Calculated properties

Sc3Ga [P63/mmc] by r2SCAN → maximum on-site magnetic moment 0.44 μB, volume magnetization μ0M 0.25 T, spin polarization ratio at the Fermi energy (absolute value) 73 %, min(E_non-FM) − EFM 13 meV per magnetic atom
aluminum titanium tungsten oxide Al₁₅TiW₈O₄₈ [P312, #149] by r2SCAN → maximum on-site magnetic moment 0.15 μB, volume magnetization μ0M 0.02 T, spin polarization ratio at the Fermi energy (absolute value) 91 %
uranium cobalt silicide UCo₂Si₂ [I4/mmm, #139] by r2SCAN → maximum on-site magnetic moment 2.07 μB, volume magnetization μ0M 0.06 T, spin polarization ratio at the Fermi energy (absolute value) 14 %
Mn-Co compound MnCo₅ [Cmmm, #65] by r2SCAN → maximum on-site magnetic moment 3.44 μB, volume magnetization μ0M 2.15 T, spin polarization ratio at the Fermi energy (absolute value) 55 %, min(E_non-FM) − EFM 107 meV per magnetic atom